DFT results

C$_{8}$H$_{4}$Cu$_{3}$N$_{7}$ (space group No. 15) | r²SCAN+rVV10 | elastic tensor component C$_{11}$: 43.3 GPa | elastic tensor component C$_{12}$: 35.9 GPa | elastic tensor component C$_{13}$: 46.6 GPa | elastic tensor component C$_{22}$: 207 GPa | elastic tensor component C$_{23}$: 50.4 GPa | elastic tensor component C$_{33}$: 107 GPa
Ca$_{3}$Pd$_{4}$In$_{2}$ (space group No. 12) | r2SCAN | elastic tensor component C$_{11}$: 66.0 GPa | elastic tensor component C$_{12}$: 44.8 GPa | elastic tensor component C$_{13}$: 45.6 GPa | elastic tensor component C$_{22}$: 123 GPa | elastic tensor component C$_{23}$: 65.3 GPa | elastic tensor component C$_{33}$: 104 GPa
Cr4Al13Ge4 (space group F-43m) | r2SCAN | elastic tensor component C$_{11}$: 219 GPa | elastic tensor component C$_{12}$: 48.2 GPa | elastic tensor component C$_{44}$: 62.2 GPa
NbW2MoS8 (space group Pmm2) | r²SCAN+rVV10 | elastic tensor component C$_{44}$: 13.0 GPa | elastic tensor component C$_{55}$: 85.3 GPa | elastic tensor component C$_{66}$: 13.0 GPa
MgSc$_{2}$V$_{2}$O$_{8}$ (space group No. 5) | r²SCAN+U | elastic tensor component C$_{44}$: 34.4 GPa | elastic tensor component C$_{55}$: 70.9 GPa | elastic tensor component C$_{66}$: 45.2 GPa | elastic tensor component C$_{15}$: -3.4 GPa | elastic tensor component C$_{25}$: -0.8 GPa | elastic tensor component C$_{35}$: -0.9 GPa
InSb$_{2}$Se (space group No. 12) | r²SCAN+rVV10 | elastic tensor component C$_{44}$: 25.4 GPa | elastic tensor component C$_{55}$: 11.6 GPa | elastic tensor component C$_{66}$: 7.0 GPa | elastic tensor component C$_{15}$: 13.9 GPa | elastic tensor component C$_{25}$: 1.0 GPa | elastic tensor component C$_{35}$: 7.9 GPa
Sr$_{3}$CuMnO$_{6}$ (space group No. 15) | r²SCAN+U | elastic tensor component C$_{44}$: 64.2 GPa | elastic tensor component C$_{55}$: 87.4 GPa | elastic tensor component C$_{66}$: 51.6 GPa | elastic tensor component C$_{15}$: 13.0 GPa | elastic tensor component C$_{25}$: -10.5 GPa | elastic tensor component C$_{35}$: -3.2 GPa
Ta$_{4}$Nb$_{5}$Au (space group No. 123) | r2SCAN | elastic tensor component C$_{11}$: 267 GPa | elastic tensor component C$_{12}$: 154 GPa | elastic tensor component C$_{13}$: 156 GPa | elastic tensor component C$_{33}$: 243 GPa | elastic tensor component C$_{44}$: 37.6 GPa | elastic tensor component C$_{66}$: 54.7 GPa
FeRh$_{2}$Se$_{4}$ (space group No. 8) | r2SCAN | elastic tensor component C$_{11}$: 139 GPa | elastic tensor component C$_{12}$: 72.1 GPa | elastic tensor component C$_{13}$: 53.7 GPa | elastic tensor component C$_{22}$: 156 GPa | elastic tensor component C$_{23}$: 65.2 GPa | elastic tensor component C$_{33}$: 164 GPa
Li$_{15}$Pd$_{4}$ (space group No. 220) | r2SCAN | elastic tensor component C$_{11}$: 43.3 GPa | elastic tensor component C$_{12}$: 23.8 GPa | elastic tensor component C$_{44}$: 17.1 GPa
Sc$_{2}$MgAg$_{2}$Au$_{2}$In (space group No. 115) | r2SCAN | elastic tensor component C$_{11}$: 162 GPa | elastic tensor component C$_{12}$: 47.3 GPa | elastic tensor component C$_{13}$: 91.2 GPa | elastic tensor component C$_{33}$: 117 GPa | elastic tensor component C$_{44}$: 56.9 GPa | elastic tensor component C$_{66}$: 14.9 GPa
C9H14CdKN3O10 (space group P-1) | r²SCAN+rVV10 | elastic tensor component C$_{24}$: 6.3 GPa | elastic tensor component C$_{25}$: 5.8 GPa | elastic tensor component C$_{26}$: 16.0 GPa | elastic tensor component C$_{34}$: 11.8 GPa | elastic tensor component C$_{35}$: 7.5 GPa | elastic tensor component C$_{36}$: 9.8 GPa
ScMgCuZn (space group No. 216) | r2SCAN | elastic tensor component C$_{11}$: 115 GPa | elastic tensor component C$_{12}$: 63.5 GPa | elastic tensor component C$_{44}$: 68.4 GPa
ErCdGa (space group No. 189) | r2SCAN | elastic tensor component C$_{11}$: 149 GPa | elastic tensor component C$_{12}$: 38.4 GPa | elastic tensor component C$_{13}$: 49.0 GPa | elastic tensor component C$_{33}$: 135 GPa | elastic tensor component C$_{44}$: 66.7 GPa
CaAuZn (space group No. 62) | r2SCAN | elastic tensor component C$_{44}$: 30.7 GPa | elastic tensor component C$_{55}$: 18.9 GPa | elastic tensor component C$_{66}$: 16.4 GPa
Sc$_{4}$GeAs$_{2}$Se (space group No. 10) | r2SCAN | elastic tensor component C$_{11}$: 159 GPa | elastic tensor component C$_{12}$: 49.2 GPa | elastic tensor component C$_{13}$: 54.7 GPa | elastic tensor component C$_{22}$: 150 GPa | elastic tensor component C$_{23}$: 61.6 GPa | elastic tensor component C$_{33}$: 146 GPa
Sb2S3 (space group C2/m) | r²SCAN+rVV10 | elastic tensor component C$_{11}$: 21.1 GPa | elastic tensor component C$_{12}$: 8.0 GPa | elastic tensor component C$_{13}$: 12.3 GPa | elastic tensor component C$_{22}$: 75.6 GPa | elastic tensor component C$_{23}$: 18.9 GPa | elastic tensor component C$_{33}$: 30.0 GPa
La$_{2}$SeS$_{2}$ (space group No. 71) | r²SCAN+rVV10 | elastic tensor component C$_{44}$: 2.9 GPa | elastic tensor component C$_{55}$: 33.1 GPa | elastic tensor component C$_{66}$: 19.2 GPa
MoPt7 (space group I4/mmm) | r2SCAN | elastic tensor component C$_{11}$: 345 GPa | elastic tensor component C$_{12}$: 243 GPa | elastic tensor component C$_{13}$: 230 GPa | elastic tensor component C$_{33}$: 355 GPa | elastic tensor component C$_{44}$: 100 GPa | elastic tensor component C$_{66}$: 123 GPa
FeCu$_{3}$Al$_{6}$ (space group No. 156) | r2SCAN | elastic tensor component C$_{11}$: 223 GPa | elastic tensor component C$_{12}$: 72.1 GPa | elastic tensor component C$_{13}$: 42.7 GPa | elastic tensor component C$_{33}$: 283 GPa | elastic tensor component C$_{44}$: 78.5 GPa | elastic tensor component C$_{14}$: 7.8 GPa
Ca$_{3}$RuO$_{6}$ (space group No. 14) | r2SCAN | elastic tensor component C$_{46}$: 8.2 GPa
Y$_{2}$Ge$_{5}$ (space group No. 59) | r2SCAN | elastic tensor component C$_{44}$: 55.9 GPa | elastic tensor component C$_{55}$: 58.1 GPa | elastic tensor component C$_{66}$: 71.7 GPa
Ti2Ta4Al3C3 (space group C2/c) | r2SCAN | elastic tensor component C$_{44}$: 150 GPa | elastic tensor component C$_{55}$: 150 GPa | elastic tensor component C$_{66}$: 133 GPa | elastic tensor component C$_{15}$: 0.1 GPa | elastic tensor component C$_{25}$: -0.1 GPa | elastic tensor component C$_{35}$: 0.1 GPa
Ca3ScAg4 (space group P4/mmm) | r2SCAN | elastic tensor component C$_{11}$: 69.8 GPa | elastic tensor component C$_{12}$: 40.2 GPa | elastic tensor component C$_{13}$: 35.9 GPa | elastic tensor component C$_{33}$: 69.3 GPa | elastic tensor component C$_{44}$: 19.2 GPa | elastic tensor component C$_{66}$: 26.8 GPa